First-principles data

monoclinic Nb$_4$Ni$_3$Si$_4$ (space group Pm) was studied in r2SCAN, where its magnetic moment equals 0.00 μB per atom. Na2Si3O7 (space group C2/c) was studied in r2SCAN, where its calculated density equals 3.31 g/cm^3, its energy relative to the most stable decomposition products equals 62 meV atom⁻¹ and its cohesive energy (E$_{coh}$) equals 5.74 eV atom⁻¹.